Simulation summary

[revPBE] wurtzite ZnS (P63mc), -1.2% biaxial strain in the (11-20) plane (remark: doubtful): average of the two in-plane principal stresses (tension taken as positive) = -1.414 GPa
[DFT (PBEsol)] beta-tridymite SiO2 (P6_3/mmc), +2% biaxial strain in the (0001) plane: average of the two in-plane principal stresses (tension taken as positive) = 5.501 GPa
[DFT (PBEsol)] InGaO3 (R32), +3% biaxial strain in the (10-10) plane, other dimensions held: average of the two in-plane principal stresses (tension taken as positive) = 10.65 GPa
[DFT (PBEsol)] BaSiO3 (Amm2), +2% biaxial strain in the (001) plane: average of the two in-plane principal stresses (tension taken as positive) = 4.679 GPa